At the Boltzmann equation in PET-OMat, on a structure that the potential relaxed and DFT didn't level, CuCo2(PO4)2 in #2 (temperature: 300) shows a mean frequency-normalised phonon linewidth at 300 K from MLIP-based Boltzmann transport of 2.02 %, a relative coherence contribution to the lattice thermal conductivity at 300 K (BTE, machine-learned potential) of 3.77 %, a proportion of heat-carrying phonon scattering due to 4-phonon interactions at 300 K (Peierls-Boltzmann equation, machine-learning force field) of 6.2 % and a MLIP-BTE mean free path Λ50 at 50% thermal conductivity accumulation at 300 K of 32.8 nm.
According to Boltzmann equation in PET-OMat, on a structure that the potential relaxed and DFT didn't, Cu2CoSiO5 in #15 (temperature: 300, grain: 50) has a mean frequency-normalised phonon linewidth at 300 K from MLIP-based Boltzmann transport of 6.21 %, a relative coherence contribution to the lattice thermal conductivity at 300 K (BTE, machine-learned potential) of 34.80 %, a proportion of heat-carrying phonon scattering due to 4-phonon interactions at 300 K (Peierls-Boltzmann equation, machine-learning force field) of 11.0 % and a MLIP-BTE mean free path Λ50 at 50% thermal conductivity accumulation at 300 K of 3.5 nm.